According to r2SCAN+rVV10, SrAuScTe3 (P21/m, #11) has a magnitude of the Sc quadrupole coupling constant of 5.61 MHz and a frequency of the uppermost Sc NQR line of 1.13 MHz.